transition-state theory on r2SCAN+rVV10 run on amorphous SiO2 with 4.1 OH per nm², dicarbonyl(methylcyclopentadienyl)(nitrosyl)molybdenum adsorbed on a full inhibitor layer of bis(dimethylamino)dimethylsilane (bound by SiMe2(NMe2)2 + H* → SiC4H12N* + C2H7N; 2.1 per nm²), less one molecule per cell,, 1.45 nm² cell, gas at 10 Pa (remark: not checked against measurements; one patch of a glass that a learned potential made; the reference layer relaxed to a lower form; the slab has a lower form; with estimated vibrations) finished: log10 of the equilibrium fractional coverage by the intact molecule, ignoring reactions (250 °C) = -7.4